[r²SCAN] V4Cr5 (I4/mmm, tetragonal): DOS near EF (about ±0.2 eV) = 0.741 states/eV per atom
[r²SCAN] (001)-oriented ZrNiSi surface (I4/mmm, tetragonal), thickness t = 19.4 Å: DOS near EF (about ±0.2 eV) = 0.628 states/eV per atom
[r2SCAN+rVV10+SOC] (110)-oriented Ru2PtCuAl2 surface (P4/mmm, tetragonal), thickness t = 8.5 Å: DOS near EF (about ±0.2 eV) = 0.879 states/eV per atom
[r²SCAN] (010)-oriented YRhGa surface (Pnma, orthorhombic), thickness t = 6.4 Å: DOS near EF (about ±0.2 eV) = 0.522 states/eV per atom